Computed values

## In₄Zn₇Ag₄SbTe₁₆ in I4̄
HSEsol results
atomic volume: 31.2 A^3/atom

## PdSnSe2 in Pmn21
DFT-r2SCAN results
G: 30 GPa
tensile modulus: 80 GPa

## (100)-oriented SnLaCa₂N surface in P4/mmm
r2SCAN+rVV10 results
specific surface energy: 1.20 J/m²

## ZrOTe in P4/nmm
r2SCAN+D4 results
net magnetization: 0.00 μ_B/atom

## Ti₂ZrN₃ in Immm
DFT-r2SCAN results
mass per unit volume: 6.08 g/cm³
E_hull (compound itself excluded from the hull): 62 meV atom⁻¹
cohesive energy (E_coh): 6.78 eV atom⁻¹
total density of states (TDOS) at EF: 0.40 per eV per atom

## TaNb2C3 in Immm, (103) surface
DFT-r2SCAN results
work function: 3.61 eV

## Hf₄RbS₈ in R3̄m
r2SCAN+rVV10 results
formation energy per atom: -1.83 eV atom⁻¹

## chalcopyrite MgSiAs2 in I-42d
DFT-r2SCAN results
atomic volume: 23.4 A^3/atom

## UNa₂Te₂O₁₀ in C2/m
r2SCAN+rVV10 results
compression modulus: 83 GPa

## Ti2InN in P63/mmc
DFT (LDA) results
mass per unit volume: 6.84 g/cm³
E_hull (compound itself excluded from the hull): -69 meV atom⁻¹
total density of states (TDOS) at EF: 0.57 per eV per atom
lab value: density = 6.54 g/cm³ (theoretical density from lattice parameters)

## ZnBeGe₂As₄ in I4̄2m, point defect In_Ge
a hydrogen-like model (on r2SCAN's band mass) results
remark: a hydrogen-like estimate
acceptor charge transition level referenced to the VBM: 0.02 eV
energy separation between the deepest defect level and the nearest band edge: 0.02 eV

## Ga₂S₃ in R3̄c
r2SCAN+rVV10 results
net magnetization: 0.00 μ_B/atom